Compound, Method, P-wave velocity [km/s], Transverse elastic wave velocity [km/s], Debye characteristic temperature [K], observed
alpha-iron, r2SCAN, 5.81, 2.91, 420, "longitudinal speed of sound = 5.9 km/s (isotropic material), transverse speed of sound = 3240 m/s (293 K), Debye temperature = 467 K (bulk Fe, approximate value)"
Tl-2212 (Tl-2212), r2SCAN, 4.67, 2.60, 350, Debye temperature = 260 K (calorimetric)